Calculations on the PtSn4 (110) surface (Ccce) (8.4 Å film) with DFT (PBEsol) yield a mean distance to the nearest neighbour of 2.690 Å, a distance between the film's outermost nuclei of 7.389 Å and a shortest distance between two atoms of 2.666 Å.
With PET-OMat-S (machine-learned potential), we obtain for the (100) surface of WMoNi4 (C2/m) (7.6 Å film) a surface energy of 2.49 J/m².
Calculations on the (11-20) surface of AuAgAl (R3m) (4.4 Å film) with DFT (LDA) (remark: doubtful: it includes the strain energy of another functional's geometry) yield a surface energy of 1.33 J/m².
With DFT (PBEsol), we obtain for the RbLiS (100) surface (P4/nmm) (13.1 Å film) an electron affinity of 1.54 eV.